DFT results

Crystal  Symmetry  Case  Functional  Computed band-gap energy [eV]
Au2GaSb  I-42d  (1 1 0) face, 6.4 Å film  DFT-r2SCAN  0.00